DFT-HSE06 predicts that monoclinic FePTe in P2_1/c, no. 14 has an average P-site bond length (3 nearest neighbors) of 2.225 Å.